| Compound | Space group | Method | Formation energy from the elements [eV/atom] |
|---|---|---|---|
| ReVHf | Imma | BLYP | -0.44 |